AgCuVO4 (I-4, no. 82) by r2SCAN => density-of-states mass of conduction electrons 1.9 mₑ, CB effective density of states at 300 K 6.5e+19 cm^-3, separation between the lowest conduction band and the next one of the same spin 1.71 eV, effective mass (holes) 3.5 mₑ, m*_DOS,h 7.0 mₑ, effective density of states in the valence band at 300 K 4.6e+20 cm^-3
Zr2S (P-3m1, no. 164) by r2SCAN => elastic modulus c11 194 GPa, elastic modulus c12 80.0 GPa, elastic modulus c13 99.5 GPa, elastic modulus c33 201 GPa, elastic modulus c44 74.7 GPa, elastic modulus c14 -36.6 GPa
Ca13In14 (C2/m) by r2SCAN => ΔHf -0.55 eV per atom
ordered HfTa0.5Nb0.5Ge (Immm, no. 71) by r2SCAN => occupation n_4s per Ge atom 1.3, centre of gravity of the occupied Ge 4s states with respect to the Fermi energy -9.40 eV, occupation n_4p per Ge atom 3.1, centre of gravity of the occupied Ge 4p states with respect to the Fermi energy -3.27 eV
NpNi4Hg (F-43m, no. 216) by r2SCAN => Im ε_inter at ħω = 3 eV 15, Im ε_inter at ħω = 5 eV 8.9
Tl2PmSmSe4 (P2/m, no. 10) by r2SCAN+rVV10 => splitting of the top two valence bands 0.83 eV
LuUF6 (Fm-3m, no. 225) by r2SCAN+U => avg. Bader charge (Lu) 2.38 e, avg. Bader charge (U) 2.43 e, avg. Bader charge (F) -0.80 e
PaTe2Cl2 (C2/m, no. 12) by HSE06 => max abs(m) in Pa atomic spheres 0.91 μ_B
NiPt4Zn3 (I4/mmm) by r2SCAN => density of states at the Fermi energy 0.32 per eV per atom
TlMgMnTe3 (P2_1/m, no. 11) by r2SCAN+rVV10 => E above hull 58 meV per atom, atomisation energy per atom 3.10 eV per atom, D_calc 6.03 g/cm3, heat of formation with spin-orbit effects included -0.548 eV per atom
LiNiPdF6 (P4_2nm, no. 102) by r2SCAN+U => occupation n_3d per Ni atom 8.1, nickel 3d band centre (filled states only, valence band top at zero) -2.59 eV, occupation n_4d per Pd atom 7.9, palladium 4d band centre (filled states only, valence band top at zero) -2.97 eV, occupation n_2p per F atom 5.6, fluorine 2p band centre (filled states only, valence band top at zero) -3.99 eV
Nb2Te9 (P-1) by HSE06 => computed minimum direct energy gap 1.02 eV, computed band-gap energy (incl. SOC) 0.91 eV, computed min. direct gap (incl. SOC) 1.00 eV
AcGaZrO5 (C2/c, no. 15) by r2SCAN => effective hole mass along a direction tilted 3° from the normal to the b–c plane 1.8 mₑ, hole band mass in a direction inclined at 3° to [001] 3.2 mₑ, m*h,b 8.0 mₑ
Ba2Be2UO6 (R-3m, no. 166) by r2SCAN+U => on-site magnetic moment m_U 1.67 μ_B
BaCa4Rh2 (Ima2, no. 46) by r2SCAN => avg. Bader charge (Ba) 0.83 e, avg. Bader charge (Ca) 1.05 e, avg. Bader charge (Rh) -2.41 e
Sr2HfZrO6 (Fm-3m) by r2SCAN shifted to the HSE06 gap => n(0) 1.96, optical permittivity ε_opt 3.85, index of refraction at 589 nm 2.00, Abbe number 39, direct absorption onset at α = 1 μm⁻¹ 5.39 eV, computed absorption edge offset above Eg 0.30 eV
ordered Hg0.5Cd0.5S (I-42d, no. 122) by HSE06 => computed minimum direct energy gap 1.25 eV, computed band-gap energy (incl. SOC) 1.24 eV, computed min. direct gap (incl. SOC) 1.24 eV
Bi4Ta2O11 (P-1, no. 2) by r2SCAN shifted to the HSE06 gap => n (λ = 589 nm, E at 40° to c) 2.38, refractive index at 589 nm in a direction 7° from the b axis 2.40, refractive index at 589 nm in a direction 41° from the a axis 2.42
Ni2S (Cmc21) by r2SCAN => resistivity–mean free path product along the worst axis 23.1 ×10⁻¹⁶ Ω m²
Cs3BaGe2Cl9 (P-3m1, no. 164) by r2SCAN+rVV10 => density-of-states mass of conduction electrons 1.4 mₑ, CB effective density of states at 300 K 4.2e+19 cm^-3, E_CB2 − E_CB1 0.00 eV, effective mass (holes) 0.48 mₑ, m*_DOS,h 0.45 mₑ, effective density of states in the valence band at 300 K 7.5e+18 cm^-3
RhSe (Cmcm) by r2SCAN+rVV10 => density of states at the Fermi energy 0.88 per eV per atom
Tl2UOs3O12 (R-3m, no. 166) by HSE06 => computed band gap 0.00 eV
C10H13Cl2NO4 (P-1, no. 2) by r2SCAN+rVV10 => occupation n_2p per C atom 2.6, carbon 2p band centre (filled states only, valence band top at zero) -5.61 eV, occupation n_1s per H atom 0.6, hydrogen 1s band centre (filled states only, valence band top at zero) -5.84 eV, occupation n_2p per O atom 4.6, oxygen 2p band centre (filled states only, valence band top at zero) -4.29 eV
MgFe3C (R-3m) by r2SCAN => K0 139 GPa